Computed values

According to r²SCAN, the point defect Ga_{Si} in CuInSiO4 (Imma) (1 out of 6) has a substitutional energy of 2.49 eV.

At the MS-PBEl level, a 2D sheet of Mo2ReS5Te (Cm) (1L) (remark: doubtful) shows a work function Φ of 4.54 eV.

According to GAM, Sc2NbVO8 (Amm2) has a volume of 14.2 A^3/atom.

At the r²SCAN level, the neutral point defect v_{Sr} (9-fold site) in Sr3Pd2As3 (P2_1/m) (32 atoms per supercell) shows a D(E) averaged from about 0.4 eV below to about 0.4 eV above E_F of 0.436 states/eV per atom.

At the AM05 level, the neutral point defect v_{Mg} in Mg2Au4CuSn (R-3m) (supercell size: 32 atoms, reference: pure elements) (remark: doubtful: it includes the strain energy of another functional's geometry) shows a defect formation enthalpy ΔH_f of 1.59 eV.

According to LDA, the point defect S_{O} (site 1 of 4) in Ba2Ta5O9 (P4/mmm) (1 out of 18) has a D(E) averaged from about 0.4 eV below to about 0.4 eV above E_F of 0.209 states/eV per atom.

At the PBEsol level, Y3Cu2Ag (P4/mmm) shows a D(E) averaged from about 0.4 eV below to about 0.4 eV above E_F of 0.744 states/eV per atom, an isotropic shear modulus μ (Hill approximation) of 34.15 GPa, a polycrystalline Young's modulus (Hill) of 89.28 GPa, a C11 of 114.2 GPa, a C12 of 57.63 GPa and a C13 of 58.38 GPa.

At the PET-OMat-S+D3(BJ) (machine-learned potential) level, Mg2Zn3STe4 (R3m) shows an enthalpy of formation of -0.67 eV per atom.

At the HSE06 level, the MnFeCoPd(110) surface (P4mm) (film 7.7 angstroms in thickness) shows a calculated energy band gap of 0.00 eV.

According to r2SCAN+D3(BJ)-ATM, the Sc6TeO12(10-11) surface (R-3) (film 11.8 angstroms in thickness) has an E_surf of 1.74 J/m^2.

According to PBEsol, the Ru2NiAl3(110) surface (P4/mmm) (film 8.4 angstroms in thickness) has a work function Φ of 4.90 eV.

At the MS0 level, the Rb2MgHF3(100) surface (Immm) (film 6.1 angstroms in thickness) shows an electron affinity (EA) of 0.71 eV.

At the r2SCAN+rVV10 level, the neutral point defect v_{Po} in NiAs-type nickel polonide (32 atoms per supercell) shows a D(E) averaged from about 0.4 eV below to about 0.4 eV above E_F of 0.646 states/eV per atom.

At the r²SCAN level, the AuCuSn3(110) surface (P-1) (film 7.6 angstroms in thickness) shows a work function Φ of 4.20 eV.

At the rev-vdW-DF2+U level, WVO4 (Pmn2_1) shows a magnetization M of 0.32 μB/atom.

According to r2SCAN+D3(BJ), a 2D sheet of SnGeSSe3 (P2_1/m) (2-layer) has an electron affinity (EA) of 5.62 eV.